{"compound": "Al(110) + 8.9 O/nm² (adsorbed on the bare surface)", "system": "reaction 1/2 O2(g) → O(surface), 0.90 nm² surface cell", "method": "RPBE//r²SCAN+rVV10", "remark": "r2SCAN+rVV10 missed its lab check; a rebuilt layer, which a real surface needn't reach", "ΔE_r averaged over coverage from 0 to this value [eV]": -4.09, "average ΔE of reaction over the coverage range from 6.7 per nm² to the present coverage [eV]": -4.13}
{"compound": "gas-phase abstraction MoH2Cp2 + CH3 → MoHCp2 + CH4", "method": "r²SCAN-D4//ωB97X-D3(BJ)", "remark": "the same calculation in ωB97M-V missed its lab check on transition metals' reaction enthalpies", "molar reaction enthalpy Δ_rH at T = 298 K [kJ/mol]": -139.5}
{"compound": "aqueous [MoO2(C2H5O2)(OH)(H2O)]", "system": "distorted octahedral, singlet, ligand bound by 1 alcohol O and 1 alcohol OH, protonated at coordinated alcohol O; ligand, in any protonation state: ethylene glycol", "method": "ωB97M-V/SMD//B3LYP-D4 with no outer waters", "IAO net charge q(Mo) [e]": 1.86, "intrinsic atomic orbital charge on the ethylene glycol ligand [e]": -0.27, "intrinsic atomic orbital (IAO) charge of the aqua ligand [e]": 0.10, "IAO partial charge of the OH ligand [e]": -0.43, "mean IAO partial charge per oxo oxygen [e]": -0.64, "IAO partial charge of the most positively charged hydrogen atom [e]": 0.428}
{"compound": "Si0.5Ge0.5(100) with coadsorbed OH (on every dimer Si) and H (on every dimer Ge) in an alternating-side pattern along the row", "system": "etch step (*Ge)2(*GeH)Si(OH) + HF(g) → (*Ge)2(*GeH)SiF + H2O(g) (HF replacing OH), fourfold-coordinated Si, initially 1.66 Å from O and 2.39/2.39/2.46 Å from its Ge neighbors, 1.66 Å bond dissociates, 1.22 nm² simulation cell", "method": "transition-state theory on HSE06-D3(BJ)//r²SCAN+rVV10 with a CCSD(T) cluster correction", "remark": "r2SCAN+rVV10 missed its lab check on barriers; one random arrangement of the alloy", "decadic logarithm of the barrier-crossing frequency per vacant site in s⁻¹ from the gas at 1 Torr and 25 °C": -10.5, "decadic logarithm of the barrier-crossing frequency per vacant site in s⁻¹ from the gas at 1 Torr and 250 °C": -5.1, "decadic logarithm of the barrier-crossing frequency per vacant site in s⁻¹ from the gas at 1 Torr and 600 °C": -2.2, "log10 of the rate constant in s⁻¹ for passage from the adsorbed state through the TS at 25 °C": -9.4, "log10 of the rate constant in s⁻¹ for passage from the adsorbed state through the TS at 250 °C": -0.1, "log10 of the rate constant in s⁻¹ for passage from the adsorbed state through the TS at 600 °C": 4.8}